Computed values

PBEsol with a finer k-mesh on r2SCAN+rVV10 geometries predicts that a short-circuited Pt(111)/HfO2(001)/Pt(111) capacitor with a polar Pca2_1 film (single-domain slab with 8 cation planes, fcc platinum strained to fit it, atomically abrupt interfaces, polarization measured from the cubic fluorite structure) (remark: the same calculation in r2SCAN+rVV10 missed its lab check; the electrode is strained by up to 6.2%; an electrode reconstructed; includes any change in the interface's bonding) has an electron barrier change ΔΦn upon polarization switching (away from the electrode minus toward it) of -0.22 eV.
LDA on r2SCAN+rVV10 geometries predicts that a wurtzite AlN(0001) capacitor with short-circuited Mo(110) electrodes (sharp-interface monodomain model, 12 cation planes, Mo (bcc, Im-3m) strained to the film's in-plane cell) (remark: the same calculation in r2SCAN+rVV10 missed its lab check; includes any change in the interface's bonding) has an electron barrier change ΔΦn upon polarization switching (away from the electrode minus toward it) of -0.58 eV.
r2SCAN+rVV10 predicts that a short-circuited Pt(001)/PbTiO3(001)/Pt(001) capacitor with a tetragonal P4mm film (16 cation planes thick, ending in TiO2 below and PbO above, fcc Pt strained to fit the film, abrupt single-domain model, at the top electrode) (remark: this method missed its lab check; a band edge is near the Fermi level in r2SCAN+rVV10, so carriers may spill into the film; includes any change in the interface's bonding) has an electron barrier change ΔΦn upon polarization switching (away from the electrode minus toward it) of 0.24 eV, a thick-film-scaled ΔΦB for electrons (P away from electrode − P toward electrode) of 0.27 eV and a λ_eff of the electrode/film interface of 0.013 Å.
TASK on r2SCAN+rVV10 geometries predicts that a shorted capacitor of polar (Pca21) Hf0.5Zr0.5O2 (001) between TiN(110) electrodes (8 cation planes thick, ordered alloy, rock-salt TiN strained to fit the film, abrupt single-domain model, polarization counted from cubic fluorite) (remark: the same calculation in r2SCAN+rVV10 missed its lab check; includes any change in the interface's bonding) has an electron barrier change ΔΦn upon polarization switching (away from the electrode minus toward it) of 1.20 eV.
LDA on r2SCAN+rVV10 geometries predicts that a shorted capacitor of polar (Pca21) Hf0.5Zr0.5O2 (111) between Ru(0001) electrodes (6 cation planes thick, ordered alloy, hcp Ru strained to fit the film, abrupt single-domain model, polarization counted from cubic fluorite, with 1/2 H added for each outermost cation at its top interface, at the top electrode) (remark: the same calculation in r2SCAN+rVV10 missed its lab check; includes any change in the interface's bonding) has an electron barrier change ΔΦn upon polarization switching (away from the electrode minus toward it) of -0.05 eV.
spin-polarized r2SCAN+rVV10 on geometries relaxed without spin gives a wurtzite Al0.67Sc0.33N(0001) capacitor with short-circuited Pt(111) electrodes (8 cation planes thick, ordered alloy with zigzag chains of the rarer cation, fcc Pt strained to fit the film, abrupt single-domain model, with 1/3 H added for each outermost cation at its top interface, at the top electrode) (remark: the same calculation in r2SCAN+rVV10 missed its lab check; includes any change in the interface's bonding) an electron barrier change ΔΦn upon polarization switching (away from the electrode minus toward it) of -0.14 eV.
TASK on r2SCAN+rVV10 geometries gives a short-circuited W(110)/Hf0.5Zr0.5O2(001)/W(110) capacitor with a polar Pca2_1 film (8 cation monolayers of ordered alloy strained -2% biaxially, misfit taken up by straining the bcc W, atomically abrupt interfaces, no domain walls, polarization referred to the cubic fluorite structure) (remark: the same calculation in r2SCAN+rVV10 missed its lab check; includes any change in the interface's bonding) an electron barrier change ΔΦn upon polarization switching (away from the electrode minus toward it) of -0.27 eV.
LDA on r2SCAN+rVV10 geometries gives a short-circuited Mo(110)/Hf0.5Zr0.5O2(001)/Mo(110) capacitor with a polar Pca2_1 film (8 cation planes thick, ordered alloy, bcc Mo strained to fit the film, abrupt single-domain model, polarization counted from cubic fluorite, with Ti in place of all the outermost cations at its top interface, at the bottom electrode) (remark: the same calculation in r2SCAN+rVV10 missed its lab check; includes any change in the interface's bonding) an electron barrier change ΔΦn upon polarization switching (away from the electrode minus toward it) of 0.24 eV.
TASK on r2SCAN+rVV10 geometries predicts that a shorted capacitor of tetragonal (P4mm) PbTiO3 (001) between TiN(001) electrodes (16 cation planes thick, ending in TiO2 below and PbO above, rock-salt TiN strained to fit the film, abrupt single-domain model, at the top electrode) (remark: the same calculation in r2SCAN+rVV10 missed its lab check; the electrode is strained by up to 8.1%; sensitive to the k-mesh; carriers spilled into the film in r2SCAN+rVV10, so barriers and fields reflect a pinned band edge, not the interface; includes any change in the interface's bonding) has an electron barrier change ΔΦn upon polarization switching (away from the electrode minus toward it) of 0.08 eV.
PBEsol with a finer k-mesh on r2SCAN+rVV10 geometries gives a shorted BaTiO3 FeCAP (P4mm phase, (001) orientation) with SrO-terminated SrIrO3(001) on both sides (monodomain ferroelectric of 17 cation planes with TiO2 terminations, cubic-perovskite-type SrIrO3 epitaxially strained to it, atomically sharp interfaces) (remark: the same calculation in r2SCAN+rVV10 missed its lab check; a band edge may be pinned at the Fermi level; includes any change in the interface's bonding) an electron barrier change ΔΦn upon polarization switching (away from the electrode minus toward it) of 0.57 eV.
PBEsol with a finer k-mesh on r2SCAN+rVV10 geometries gives a wurtzite Al0.67Sc0.33N(0001) film sandwiched between Ti-terminated TiN(111) electrodes under short-circuit conditions (thickness = 8 cation planes, lower-concentration cation in ordered zigzag chains, misfit strain applied to the rock-salt TiN electrodes, abrupt interfaces and a single domain assumed) (remark: the same calculation in r2SCAN+rVV10 missed its lab check; the electrode is strained by up to 5.6%; includes any change in the interface's bonding) an electron barrier change ΔΦn upon polarization switching (away from the electrode minus toward it) of -0.97 eV.
PBEsol with a finer k-mesh on r2SCAN+rVV10 geometries gives a wurtzite ZnO(0001) capacitor with short-circuited Ir(111) electrodes (single-domain film of 8 cation layers, abrupt interfaces, fcc-Ir coherently strained to the film) (remark: the same calculation in r2SCAN+rVV10 missed its lab check; carriers spilled into the film in r2SCAN+rVV10, so barriers and fields reflect a pinned band edge, not the interface; includes any change in the interface's bonding) an electron barrier change ΔΦn upon polarization switching (away from the electrode minus toward it) of -0.80 eV.
PBEsol with a finer k-mesh on r2SCAN+rVV10 geometries predicts that a tetragonal P4mm BaTiO3(001) slab between two Co-terminated CoAl(001) contacts held at the same potential (thickness 17 cation planes, terminated by TiO2, CoAl in the CsCl structure strained to match the ferroelectric, abrupt junctions, single-domain state) (remark: the same calculation in r2SCAN+rVV10 missed its lab check; carriers spilled into the film in r2SCAN+rVV10, so barriers and fields reflect a pinned band edge, not the interface; includes any change in the interface's bonding) has an electron barrier change ΔΦn upon polarization switching (away from the electrode minus toward it) of 0.55 eV.
TASK on r2SCAN+rVV10 geometries gives a tetragonal P4mm PbTiO3(001) slab between two Ru-terminated RuAl(001) contacts held at the same potential (thickness 17 cation planes, terminated by PbO, RuAl in the CsCl structure strained to match the ferroelectric, abrupt junctions, single-domain state) (remark: the same calculation in r2SCAN+rVV10 missed its lab check; the electrode is strained by up to 8.0%; includes any change in the interface's bonding) an electron barrier change ΔΦn upon polarization switching (away from the electrode minus toward it) of -0.18 eV.
spin-polarized r2SCAN+rVV10 on geometries relaxed without spin gives a tetragonal P4mm BaTiO3(001) slab between two Rh-terminated RhAl(001) contacts held at the same potential (thickness 17 cation planes, terminated by BaO, RhAl in the CsCl structure strained to match the ferroelectric, abrupt junctions, single-domain state) (remark: the same calculation in r2SCAN+rVV10 missed its lab check; the electrode is strained by up to 5.7%; includes any change in the interface's bonding) an electron barrier change ΔΦn upon polarization switching (away from the electrode minus toward it) of -0.03 eV.
r2SCAN+rVV10 gives a wurtzite GaN(0001) film sandwiched between O-terminated RuO2(101) electrodes under short-circuit conditions (thickness: 8 cation planes, electrodes: RuO2 (rutile) strained to the film, domain state: single) (remark: this method missed its lab check; the electrode is strained by up to 5.2%; an electrode reconstructed; an interface reacted; includes any change in the interface's bonding) an electron barrier change ΔΦn upon polarization switching (away from the electrode minus toward it) of 0.80 eV, a thick-film-scaled ΔΦB for electrons (P away from electrode − P toward electrode) of 0.83 eV and a λ_eff of the electrode/film interface of 0.027 Å.
TASK on r2SCAN+rVV10 geometries predicts that a short-circuited Ta(110)/Hf0.5Zr0.5O2(001)/Ta(110) capacitor with a polar Pca2_1 film (8 cation monolayers, no alloy disorder, single-domain state, abrupt contacts to bcc Ta strained onto the film, P defined relative to centrosymmetric cubic fluorite) (remark: the same calculation in r2SCAN+rVV10 missed its lab check; includes any change in the interface's bonding) has an electron barrier change ΔΦn upon polarization switching (away from the electrode minus toward it) of -0.41 eV.
PBEsol on r2SCAN+rVV10 geometries predicts that a shorted capacitor of tetragonal (P4mm) PbTiO3 (001) between RuO2-ended SrRuO3(001) electrodes (17 cation planes thick, ending in PbO, cubic perovskite SrRuO3 strained to fit the film, abrupt single-domain model) (remark: the same calculation in r2SCAN+rVV10 missed its lab check; a band edge is near the Fermi level in r2SCAN+rVV10, so carriers may spill into the film; includes any change in the interface's bonding) has an electron barrier change ΔΦn upon polarization switching (away from the electrode minus toward it) of 1.18 eV.
RPBE on r2SCAN+rVV10 geometries predicts that a wurtzite Al0.67Sc0.33N(0001) capacitor with short-circuited Al(111) electrodes (tFE = 16 cation layers, ordered alloy (minority-cation zigzag chains), Al (fcc) strained to the FE, abrupt interfaces, single domain) (remark: the same calculation in r2SCAN+rVV10 missed its lab check; an electrode reconstructed; includes any change in the interface's bonding) has an electron barrier change ΔΦn upon polarization switching (away from the electrode minus toward it) of -0.18 eV.
PBEsol on r2SCAN+rVV10 geometries gives ferroelectric orthorhombic (Pca2_1) HfO2(001) sandwiched between RuAl(110) electrodes under short-circuit conditions (film: 8 cation layers, single domain, electrodes: CsCl-type RuAl strained to film, interfaces: abrupt, polarization reference: cubic fluorite) (remark: the same calculation in r2SCAN+rVV10 missed its lab check; includes any change in the interface's bonding) an electron barrier change ΔΦn upon polarization switching (away from the electrode minus toward it) of -0.42 eV.
LDA on r2SCAN+rVV10 geometries predicts that a wurtzite ZnO(0001) film sandwiched between N-terminated TaN(111) electrodes under short-circuit conditions (single-domain slab with 8 cation planes, TaN in the NaCl structure strained to fit it, atomically abrupt interfaces) (remark: the same calculation in r2SCAN+rVV10 missed its lab check; an electrode reconstructed; sensitive to the k-mesh; carriers spilled into the film in r2SCAN+rVV10, so barriers and fields reflect a pinned band edge, not the interface; includes any change in the interface's bonding) has an electron barrier change ΔΦn upon polarization switching (away from the electrode minus toward it) of -0.59 eV.
RPBE on r2SCAN+rVV10 geometries predicts that a shorted BaTiO3 FeCAP (P4mm phase, (001) orientation) with RuO2-terminated SrRuO3(001) on both sides (BaO-terminated film of 17 cation planes under -2% biaxial strain, cubic perovskite SrRuO3 electrodes coherently strained to the film, sharp interfaces, monodomain) (remark: the same calculation in r2SCAN+rVV10 missed its lab check; sensitive to spin; carriers spilled into the film in r2SCAN+rVV10, so barriers and fields reflect a pinned band edge, not the interface; includes any change in the interface's bonding) has an electron barrier change ΔΦn upon polarization switching (away from the electrode minus toward it) of 1.21 eV.
PBEsol on r2SCAN+rVV10 geometries gives a shorted FeCAP made of (001)-oriented Pca21 HfO2 and (111)-oriented, nitrogen-terminated ZrN electrodes (thickness: 8 cation planes, electrodes: ZrN (B1) strained to the film, model: abrupt single-domain, P reference: cubic fluorite) (remark: the same calculation in r2SCAN+rVV10 missed its lab check; the electrode is strained by up to 6.9%; an electrode reconstructed; includes any change in the interface's bonding) an electron barrier change ΔΦn upon polarization switching (away from the electrode minus toward it) of -1.12 eV.
PBEsol with a finer k-mesh on r2SCAN+rVV10 geometries predicts that a shorted PbTiO3 FeCAP (P4mm phase, (001) orientation) with SrO-terminated SrNbO3(001) on both sides (monodomain ferroelectric of 17 cation planes with TiO2 terminations, cubic-perovskite-type SrNbO3 epitaxially strained to it, atomically sharp interfaces) (remark: the same calculation in r2SCAN+rVV10 missed its lab check; sensitive to the k-mesh; carriers spilled into the film in r2SCAN+rVV10, so barriers and fields reflect a pinned band edge, not the interface; includes any change in the interface's bonding) has an electron barrier change ΔΦn upon polarization switching (away from the electrode minus toward it) of 0.79 eV.
RPBE on r2SCAN+rVV10 geometries predicts that ferroelectric orthorhombic (Pca2_1) Hf0.5Zr0.5O2(001) sandwiched between TaN(110) electrodes under short-circuit conditions (tFE = 8 cation layers, ordered cations, B1-TaN strained to the FE lattice, abrupt monodomain model, P vs. cubic fluorite) (remark: the same calculation in r2SCAN+rVV10 missed its lab check; includes any change in the interface's bonding) has an electron barrier change ΔΦn upon polarization switching (away from the electrode minus toward it) of 0.60 eV.
PBEsol with a finer k-mesh on r2SCAN+rVV10 geometries gives a shorted capacitor of wurtzite Al0.75Sc0.25N (0001) between Si-ended NiSi2(111) electrodes (8 cation planes thick, ordered alloy with zigzag chains of the rarer cation, fluorite-type NiSi2 strained to fit the film, abrupt single-domain model) (remark: the same calculation in r2SCAN+rVV10 missed its lab check; includes any change in the interface's bonding) an electron barrier change ΔΦn upon polarization switching (away from the electrode minus toward it) of 0.11 eV.
RPBE on r2SCAN+rVV10 geometries gives a short-circuited Ru(0001)/ZrO2(111)/Ru(0001) capacitor with a polar Pca2_1 film (monodomain layer 6 cation planes thick, abrupt junctions, hcp Ru strained to be commensurate with it, P taken as the difference from cubic fluorite) (remark: the same calculation in r2SCAN+rVV10 missed its lab check; includes any change in the interface's bonding) an electron barrier change ΔΦn upon polarization switching (away from the electrode minus toward it) of -0.20 eV.
PBEsol with a finer k-mesh on r2SCAN+rVV10 geometries predicts that a shorted capacitor of tetragonal (P4mm) BaTiO3 (001) between Pt(001) electrodes (17 cation planes thick, ending in TiO2, at -2% biaxial strain, fcc Pt strained to fit the film, abrupt single-domain model) (remark: the same calculation in r2SCAN+rVV10 missed its lab check; sensitive to the k-mesh; carriers spilled into the film in r2SCAN+rVV10, so barriers and fields reflect a pinned band edge, not the interface; includes any change in the interface's bonding) has an electron barrier change ΔΦn upon polarization switching (away from the electrode minus toward it) of 0.57 eV.
PBEsol with a finer k-mesh on r2SCAN+rVV10 geometries predicts that a shorted capacitor of polar (Pca21) Hf0.5Zr0.5O2 (001) between Pt(111) electrodes (8 cation planes thick, ordered alloy, fcc Pt strained to fit the film, abrupt single-domain model, polarization counted from cubic fluorite) (remark: the same calculation in r2SCAN+rVV10 missed its lab check; the electrode is strained by up to 5.7%; an electrode reconstructed; includes any change in the interface's bonding) has an electron barrier change ΔΦn upon polarization switching (away from the electrode minus toward it) of -0.12 eV.
LDA on r2SCAN+rVV10 geometries gives a wurtzite AlN(0001) capacitor with short-circuited Nb(110) electrodes (sharp-interface monodomain model, 8 cation planes, Nb (bcc, Im-3m) strained to the film's in-plane cell) (remark: the same calculation in r2SCAN+rVV10 missed its lab check; includes any change in the interface's bonding) an electron barrier change ΔΦn upon polarization switching (away from the electrode minus toward it) of -0.44 eV.
PBEsol on r2SCAN+rVV10 geometries gives a shorted capacitor of wurtzite Al0.67Sc0.33N (0001) between Ti-ended TiC(111) electrodes (8 cation planes thick, ordered alloy with zigzag chains of the rarer cation, rock-salt TiC strained to fit the film, abrupt single-domain model) (remark: the same calculation in r2SCAN+rVV10 missed its lab check; the electrode is strained by up to 7.1%; a band edge is near the Fermi level in r2SCAN+rVV10, so carriers may spill into the film; includes any change in the interface's bonding) an electron barrier change ΔΦn upon polarization switching (away from the electrode minus toward it) of 0.37 eV.
r2SCAN+rVV10 gives a short-circuited CoSi2(111)/ZrO2(111)/CoSi2(111) capacitor with a ferroelectric Pca2_1 film and Si-terminated electrodes (single-domain film of 6 cation layers, abrupt interfaces, fluorite CoSi2 coherently strained to the film, cubic fluorite as the polarization reference) (remark: this method missed its lab check; includes any change in the interface's bonding) an electron barrier change ΔΦn upon polarization switching (away from the electrode minus toward it) of -0.07 eV, a thick-film-scaled ΔΦB for electrons (P away from electrode − P toward electrode) of -0.07 eV and a λ_eff of the electrode/film interface of -0.010 Å.